PET-OMat-S (machine-learned potential) predicts that Ca₂CuGa [Fm-3m, cubic] has a formation energy of -0.21 eV per atom. MS1 gives BaPtWO6 [P312] a formation energy of -1.90 eV per atom. rVV10 gives CaReBr₅Cl [P1, triclinic] (remark: not the ground state) a formation energy of -1.27 eV per atom. DFT-r2SCAN gives BeCdHg3S5 [R3m] a formation energy of -0.45 eV per atom.